Simulation summary

We ran PBEsol+DMFT on V6N (space group P-31m) and found that its largest long-lived d-shell local moment in the paramagnetic state is 0.297 Bohr magnetons, its max. d-shell μ_inst is 1.914 Bohr magnetons and its quasiparticle mass enhancement is 1.388.
We ran PBEsol+DMFT on MnFeF6 (space group R-3) (remark: not the ground state) and found that its largest long-lived d-shell local moment in the paramagnetic state is 4.795 Bohr magnetons and its max. d-shell μ_inst is 4.814 Bohr magnetons.
We ran PBEsol+DMFT on dicalcium cuprate (space group Immm) (+1% uniaxial strain along [001]) and found that its largest long-lived d-shell local moment in the paramagnetic state is 0.755 Bohr magnetons and its max. d-shell μ_inst is 0.907 Bohr magnetons.
We ran PBEsol+DMFT on YZn3Ru2 (space group Cmmm) (on the lattice of YZn3Co2) and found that its largest long-lived d-shell local moment in the paramagnetic state is 0.095 Bohr magnetons, its max. d-shell μ_inst is 1.435 Bohr magnetons and its quasiparticle mass enhancement is 1.110.
We ran PBEsol+DMFT on Nb2Co3Al (space group Cmmm) and found that its largest long-lived d-shell local moment in the paramagnetic state is 0.314 Bohr magnetons, its max. d-shell μ_inst is 1.738 Bohr magnetons and its quasiparticle mass enhancement is 1.435.
We ran PBEsol+DMFT on CsCl-type MnRh (+1.6% biaxial strain in the (110) plane) and found that its largest long-lived d-shell local moment in the paramagnetic state is 3.836 Bohr magnetons and its max. d-shell μ_inst is 3.959 Bohr magnetons.
When Ge2NiH6 (space group P-3m1) is calculated with PBEsol+DMFT, the largest long-lived d-shell local moment in the paramagnetic state is 0.070 Bohr magnetons, the max. d-shell μ_inst is 0.936 Bohr magnetons and the quasiparticle mass enhancement is 1.097.
We ran PBEsol+DMFT on Co2GeS4 (space group I-42m) (on the lattice of Mn2GeS4) and found that its largest long-lived d-shell local moment in the paramagnetic state is 2.645 Bohr magnetons and its max. d-shell μ_inst is 2.728 Bohr magnetons.
When Cr6N (space group P-31m) (on the lattice of Cr6O) is calculated with PBEsol+DMFT, the largest long-lived d-shell local moment in the paramagnetic state is 0.366 Bohr magnetons, the max. d-shell μ_inst is 2.095 Bohr magnetons and the quasiparticle mass enhancement is 1.478.
We ran PBEsol+DMFT on ZrVB4 (space group P6/mmm) (2 + 2 superlattice) and found that its largest long-lived d-shell local moment in the paramagnetic state is 0.094 Bohr magnetons, its max. d-shell μ_inst is 1.772 Bohr magnetons and its quasiparticle mass enhancement is 1.146.
We ran PBEsol+DMFT on MgHf2Ti (space group P4/mmm) and found that its largest long-lived d-shell local moment in the paramagnetic state is 0.116 Bohr magnetons, its max. d-shell μ_inst is 1.620 Bohr magnetons and its quasiparticle mass enhancement is 1.034.
We ran PBEsol+DMFT on SrCuO6I (space group P312) and found that its largest long-lived d-shell local moment in the paramagnetic state is 1.566 Bohr magnetons and its max. d-shell μ_inst is 1.659 Bohr magnetons.